DFT results

Within BLYP, a (110)-oriented cubic In surface (space group Fm-3m) (10.1 Å thick layer) is found to have a theoretical band gap of 0.00 eV. When bulk In (I4/mmm) is measured, the band gap is 0 eV (a metal, no gap).
tetragonal ordered AlAs0.5P0.5 (space group P-4m2) was studied in GGA-PBEsol (remark: doubtful: it includes the strain energy of another functional's geometry), where its energy of mixing from AlAs and AlP in the F-43m structure equals 6.468 meV/atom.
rhombohedral NaCrSe2 (space group R-3m) was studied in LDA, where its largest spin moment on one atom equals 2.878 μB. As measured, it has an ordered moment of 2.3 μB (for Cr, neutron diffraction).
Within GGA-PBE, Ge substituting for Si (next to 2 Co and 2 Ni) in CoNi2Si6 (space group Immm) (16.7% Ge) is found to have a lattice constant a of 3.860 Å, a lattice constant b of 5.437 Å, a lattice constant c of 11.59 Å, a mean distance from the doped site to its 4 nearest neighbours of 2.396 Å and a change in volume per atom of 3.275 %.